1. (010) orthorhombic TiPtSi surface (space group No. 62), d_slab = 3.8 Å: PBEsol (remark: doubtful: it includes the strain energy of another functional's geometry) E_surf 2.5 J/m2
2. (10-10) hexagonal VMoN2 surface (space group No. 194), d_slab = 12.1 Å: LDA (remark: doubtful: it includes the strain energy of another functional's geometry) E_surf 3.1 J/m2
3. (0001) rhombohedral W3Mn surface (space group No. 166), d_slab = 4.5 Å: LDA E_surf 3.6 J/m2
4. (010) monoclinic In2GaAlN4 surface (space group No. 8), d_slab = 8.4 Å: BLYP (remark: doubtful: it includes the strain energy of another functional's geometry) E_surf 1.3 J/m2
5. (100) monoclinic Ba2CaB2O6 surface (space group No. 12), d_slab = 4.2 Å: MACE-MPA-0 (machine-learned potential) E_surf 1.0 J/m2
6. (001) B1 yttrium bismuthide surface, d_slab = 9.5 Å: RPBE (remark: doubtful: it includes the strain energy of another functional's geometry) E_surf 0.4 J/m2
7. (010) monoclinic IrCS4 surface (space group No. 14), d_slab = 11.3 Å: WC (remark: doubtful: it includes the strain energy of another functional's geometry) E_surf 0.7 J/m2
8. (001) MnP-type platinum silicide surface, d_slab = 8.9 Å: SevenNet-l3i5 (machine-learned potential) E_surf 1.3 J/m2
9. (001) tetragonal AuCuFe2Bi2 surface (space group No. 115), d_slab = 22.7 Å: SevenNet-l3i5 (machine-learned potential) E_surf 0.5 J/m2
10. (010) monoclinic Ni2GeSi surface (space group No. 11), d_slab = 8.4 Å: PBEsol E_surf 1.9 J/m2
11. rock-salt InN (space group Fm-3m), (001) surface, 11.6 Å film: PET-OMat-S (machine-learned potential) E_surf 0.7 J/m2
12. hexagonal ZnTe (zinc telluride) (space group No. 181), (10-10) facet, d_slab = 6.2 Å: PBE (remark: doubtful: it includes the strain energy of another functional's geometry) E_surf 0.3 J/m2 [experiment: ZnTe (F-43m): surface energy = 0.56 J/m² ((110) face, fracture energy, fracture experiments)]
13. (100) tetragonal WCu surface (space group No. 129), d_slab = 9.5 Å: PBEsol E_surf 2.7 J/m2
14. (010) orthorhombic TiSnO4 surface (space group No. 65), d_slab = 13.4 Å: rigid-ion Morse (force field) E_surf 1.8 J/m2
15. (010) monoclinic Sn2PbSi surface (space group No. 11), d_slab = 6.7 Å: LDA (remark: doubtful: it includes the strain energy of another functional's geometry) E_surf 0.7 J/m2
16. (110) tetragonal YLuN2 surface (space group No. 123), d_slab = 4.7 Å: WC (remark: doubtful: it includes the strain energy of another functional's geometry) E_surf 1.1 J/m2
17. cuprite (cuprous oxide), (111) facet, d_slab = 9.8 Å: PBE+D3 (remark: doubtful: it includes the strain energy of another functional's geometry) E_surf 1.1 J/m2
18. (11-20) trigonal InAuCuSb surface (space group No. 156), d_slab = 4.3 Å: PBEsol (remark: doubtful: it includes the strain energy of another functional's geometry) E_surf 1.0 J/m2
19. (11-20) L11 PtPd surface, d_slab = 9.8 Å: EAM (force field) E_surf 2.2 J/m2
20. (11-20) trigonal TaNbC surface (space group No. 156), d_slab = 6.2 Å: rev-vdW-DF2 (remark: doubtful: it includes the strain energy of another functional's geometry) E_surf 3.7 J/m2
21. LiFeN (space group P63mc), (11-20) surface, 5.9 Å film: PET-OMat-S (machine-learned potential) E_surf 1.3 J/m2
22. (11-20) wurtzite indium antimonide surface (space group No. 186), d_slab = 6.9 Å: LDA (remark: doubtful: it includes the strain energy of another functional's geometry) E_surf 0.5 J/m2
23. WMo3 (space group Immm), (010) surface, 6.7 Å film: PET-MAD-S 1.6 (machine-learned potential) E_surf 3.1 J/m2
24. (001) rock-salt scandium nitride surface, d_slab = 6.7 Å: PBEsol E_surf 1.4 J/m2